Ni2Al3 [#164], nickel interstitial (Ni_i), in an open site, not as a dumbbell, lowest such form found by r2SCAN + dilute-defect thermodynamics with r2SCAN vibrations (remark: not checked against measurements) -> log10 of the equilibrium defect site fraction (per lattice site) at 400 °C, on-stoichiometry -4.2, log10 ceq (per lattice site) at 400 °C, Al-rich by 0.2 at.% -5.3, log10 ceq (per lattice site) at 400 °C, Ni-rich by 0.2 at.% -2.5
SiCl2N(CH3)2 adsorbed on Si-terminated NbSi2(10-12) by rev-vdW-DF2 -> shortest N–Si bond length between adsorbate and surface 1.94 angstrom, shortest Si–Nb bond length between adsorbate and surface 2.62 angstrom, minimum Si-Si bond length between adsorbate and surface 2.67 angstrom, length of the C–N bond in the adsorbed state 1.49 angstrom, length of the N–Si bond in the adsorbed state 1.94 angstrom, longest intra-adsorbate Si-Cl bond length 2.11 angstrom
gas-phase dissociation SiH(NHtBu)⁺ → Si(NHtBu)⁺ + H by ωB97M-V//ωB97X-D3(BJ) (remark: not checked against measurements) -> reaction energy for dissociation at 0 K 1.35 eV
initially bare Cu(111), after adsorbing 13.7 Cl per nm², reaction 1/2 Cl2(g) → Cl(surface), 0.66 nm² cell by rev-vdW-DF2//r2SCAN+rVV10 (remark: r2SCAN+rVV10 missed its lab check; a rebuilt layer, which a real surface needn't reach) -> mean reaction energy between zero coverage and this coverage -1.40 eV, coverage-averaged reaction energy, 9.1 nm⁻² → this coverage -1.01 eV
thermal NiSi2 ALD with allylcyclopentadienylnickel pulsed before the co-reactant SiH3N(CH3)2 on silicon-terminated NiSi2(111), doses: 10 Pa for 2 s then 100 Pa for 10 s, with 5 s purges by a mean-field microkinetic model on rev-vdW-DF2 (worse than guessing on published processes) (remark: this model missed its lab check; growth from the precursor alone may be false; the model has no sink for the precursor's carbon, so any that stays limits growth; no sign that the precursor is stable; rests on which adsorbates are assumed to crowd each other; the precursor may go on decomposing, so the real window may end far lower; the film may be impure) -> maximum deposition temperature within the ALD window, scanned from 50 to 400 °C 400 °C
bare (001) face of TiSi2 in the C54 structure (Strukturbericht notation), MoCl5 adsorbed on a full inhibitor layer of butanethiol (bound by BuSH → C4H9S* + H*; 5.1 per nm²), less one molecule per cell,, 1.57 nm² cell by transition-state theory on r2SCAN+rVV10 (remark: not checked against measurements; the slab has a lower form; with estimated vibrations) -> activation energy of non-dissociative desorption at 400 °C (Arrhenius) 2.11 eV, log₁₀ of the Arrhenius prefactor for desorption of the intact molecule, in s⁻¹, at 400 °C 17.4, 250 °C rate constant for desorption as the intact molecule, as log10(k/s⁻¹) -2.9, 400 °C rate constant for desorption as the intact molecule, as log10(k/s⁻¹) 1.7, 550 °C rate constant for desorption as the intact molecule, as log10(k/s⁻¹) 4.5
gas-phase dipolar dissociation e⁻ + Ni(CO)3(PF3) → Ni(CO)2(PF3)⁻ + CO⁺ + e⁻ by PBE0-D3(BJ)//ωB97X-D3(BJ) (remark: not checked against measurements) -> minimum energy thermochemically required for the reaction at 0 K 13.84 eV
gas-phase reaction SiMe3(OMe) → SiMe2(OMe) + Me by a collision-limit estimate on r2SCAN-D4//PBE0-D3(BJ) (remark: not checked against measurements) -> log10(k∞,max/s⁻¹) at 200 °C -20.8, log10(k∞,max/s⁻¹) at 300 °C -13.9, log10(k∞,max/s⁻¹) at 400 °C -9.0
bare W(110), reaction [C4H10O3P]H* + HfI4 → [C4H10O3P]HfI3* + HI at a full inhibitor layer of butylphosphonic acid (bound by BuPO3H2 → PC4H10O3* + ½ H2; 5.4 per nm²), 1.48 nm² cell, gas at 10 Pa by transition-state theory on r2SCAN+rVV10 (remark: not checked against measurements; from a constrained structure, not a true saddle; with estimated vibrations) -> Arrhenius activation energy for reaction from the adsorbed state (250 °C) 4.33 eV, log10 of the frequency factor for reaction of the adsorbed molecule in s⁻¹ at 250 °C 12.1, log10 of the rate constant from the adsorbed state in s⁻¹ at 250 °C -29.6, log10 of the reactive sticking probability at 250 °C -42.5
wurtzite-structure AlN containing 12.5 at.% calcium and 12.5 at.% hafnium relative to total cations, stress-free, one quasi-random Al36Ca6Hf6N48 cell, uniform polarization reversal through the layered hexagonal structure by HSE06 on r2SCAN+rVV10 geometries (remark: not checked against measurements) -> energy barrier to polarisation reversal, ΔEb 164.9 meV per formula unit
InGaZnO4 [P2/m], vacancy of Zn next to interstitial H, Ga and Zn ordered in rows, charge 0, spin 1/2, about C1 symmetry, nucleus: Zn with 4 O at 1.97 to 2.00 Å, 2.0 Å from the atom with the most spin by PBEsol on HSE06 geometries (remark: this charge is never the stable one) -> eQV_zz/h (⁶⁷Zn) 8.33 MHz, net spin within the atom's Voronoi cell 0.016 electrons
CuCl2 (001) surface, reaction Cu(py)* + pyridine(g) → Cu(py)2* (py = pyridine) at a top Cu atom (originally bonded to 4 Cl), 1.67 nm² cell by RPBE//r2SCAN+rVV10 (remark: not checked against measurements; a lower magnetic state may exist; a state may be metastable; its electronic state is in doubt) -> reaction energy ΔE for taking up the ligand 0.04 eV
reaction AlH2(N(CH3)3)* → AlH(N(CH3)3)* + H* on Al-terminated γ-TiAl(110) by RPBE//rev-vdW-DF2 (remark: this method puts whole depositions too far uphill) -> ΔE_rxn (species adsorbed separately) -0.17 eV
amorphous Si3N4 with 4.3 NH2 and 4.3 NH per nm², reaction [C7H5O2]* + Ru(tmm)(CO)3 → [C7H5O2]Ru(tmm)(CO)2* + CO (Ru(tmm)(CO)3 = tricarbonyl(trimethylenemethane)ruthenium) at a full inhibitor layer of benzoic acid (bound by PhCOOH + NH2* → C7H5O2* + NH3; 4.3 per nm²), less one molecule per cell,, 1.16 nm² cell, gas at 10 Pa by transition-state theory on ωB97M-V//r2SCAN+rVV10 (remark: not checked against measurements; its edge-sharing tetrahedra may be unusually reactive; one patch of a glass that a learned potential made; the slab has a lower form; with estimated vibrations) -> log10 of the net turnover frequency in s⁻¹ at 150 °C, neglecting competing reactions -13.3, log10 of the net turnover frequency in s⁻¹ at 250 °C, neglecting competing reactions -10.8, log10 of the net turnover frequency in s⁻¹ at 350 °C, neglecting competing reactions -9.1
amorphous multicomponent oxide with In, Ga and Zn cations in a mole ratio of 3:1:2, In atom (neighbours O at 2.05, 2.15, 2.16 and 2.30 Å; H at 1.85 Å; nearest metal In at 3.22 Å; 1.85 Å from the defect) at an O vacancy holding two H (charge 0; as two H on metals; the missing O was bonded to 2 In, 1 Ga and 1 Zn; nearest metals In at 2.1 Å, In at 2.1 Å, Ga at 2.3 Å, Zn at 2.8 Å and Ga at 3.3 Å) by LAK on r2SCAN geometries (remark: such values missed their lab check, which had only other elements; a learned potential made the glass; includes a lasting rearrangement of the glass) -> nuclear quadrupole interaction constant C_Q(¹¹⁵In) 160 MHz, asymmetry ηQ of the quadrupole coupling tensor 0.35
amorphous In-Ga oxide (In:Ga = 3:1), In atom (bonded to 6 O at 2.15 to 2.47 Å), defect-free, quenched sample 1 by r²SCAN (remark: such values missed their lab check, which had only other elements; a learned potential made the glass) -> nuclear quadrupole interaction constant C_Q(¹¹⁵In) 203 MHz, asymmetry ηQ of the quadrupole coupling tensor 0.18
TiN [#225], substrate-free layer, 3.06 nm thick, parallel to the (111) plane, 25 atomic layers, both faces Ti-terminated, 300 K, current along [10-1], by projection on atomic spheres by r²SCAN (remark: magnetic here, unlike the bulk, perhaps spuriously) -> proportion of the total ballistic conductance G_bal in atomic plane 13 from the top (a plane of titanium) 7.7 %
amorphous Ga-Zn oxide (Ga:Zn = 5:1), Ga atom (bonded to 5 O; 3.35 Å from the defect) at an O vacancy (charge 0; the missing O was bonded to 3 Ga; nearest metals Ga at 1.4 Å, Ga at 1.5 Å, Ga at 2.1 Å, Ga at 3.2 Å and Ga at 3.3 Å) by LAK on r2SCAN geometries (remark: such values missed their lab check; a learned potential made the glass) -> ⁷¹Ga C_Q 16.8 MHz
Si(100)-(2×1):H with one H bonded to each Si of every dimer, band of the antisymmetric Ru-C stretch of CH bonded to two C and Ru (mixed with the skeletal bend at CH bonded to two C and Ru; one mode per cell) at the reacting site after the step Si-H* + RuCp2 → Si-Ru(C5H5)* + CpH, 1.2 nm² cell by rev-vdW-DF2 (remark: not checked against measurements; the product may have lower forms) -> infrared intensity I⊥ (per cell, field perpendicular to the surface plane) 1.4 km/mol
[Co(C2H3O2)(H2O)5]⁺ in aqueous solution, octahedral, quartet, ligand bound by 1 carboxyl O; ligand, in any protonation state: acetate by B3LYP-D4/C-PCM with no outer waters -> harmonic frequency of the highest-energy normal mode 3828 cm⁻¹
amorphous In-Ga-Zn oxide (In:Ga:Zn = 2:3:1), In atom (bonded to 6 O at 2.09 to 2.31 Å), defect-free, quenched sample 1 by LAK on r2SCAN geometries (remark: such values missed their lab check, which had only other elements; a learned potential made the glass) -> nuclear quadrupole interaction constant C_Q(¹¹⁵In) 214 MHz
hydroxylated wurtzite ZnO(0001) with a bridging OH density of 5.6 × 10¹⁴ cm⁻², C atom (in C2H6GaO; bonded to 2 H, C and Ga) of the adsorbed product of the step O-GaEt2* + H2O → O-GaEt(OH)* + C2H6 (earlier: GaEt3 binds at O-H and loses Et as C2H6), coverage 0.92 per nm² by HSE06 ΔSCF on r2SCAN+rVV10 geometries (remark: not checked against measurements; the slab has an unscreened polarization field; the product may have lower forms) -> core-level C 1s binding-energy shift (relative to C bonded to 2 H, C and Ga in gaseous GaEt3) -1.91 eV
isolated slab with 6 metal-atom layers built from bulk P21/c ZrO2 in the (100) orientation, with 2 × (O added as a peroxide) on each face per 28 Å² cell by r2SCAN on r2SCAN+rVV10 geometries (remark: not checked against measurements) -> γ_surf (mean of both faces, relative to the crystal and free O2 at 0 K) 2.09 J m⁻², energy with respect to the bulk monoclinic (P21/c) phase and isolated O2 at 0 K 601.5 meV per cation, energy of the peroxide-bearing film minus that of the bare film and the O2 consumed, per added O 0.309 eV, unsigned vacuum potential jump ΔV_vac between opposite faces 0.01 eV
free pair of neutral tantalum atoms, lowest electronic state found, spin-unrestricted by scalar-relativistic LDA (remark: unlike r2SCAN's) -> 2M_S at R = 1.8 Å 2, 2M_S at R = 2 Å 2